DFT results

compound  space group  method  lattice parameter along the a axis [angstrom]  b [angstrom]  length of lattice vector c [angstrom]
Ta3CN2  Pmm2  r2SCAN meta-GGA  2.927  9.058  5.281